Simulation summary

1. GeSi11 in Cm, no. 8: optB88-vdW (remark: doubtful: it includes the strain energy of another functional's geometry) E_form 0.01 eV per atom
2. ordered Sc2Se1.5Te1.5 in P2/m, no. 10: DFT-LDA E_form -1.47 eV per atom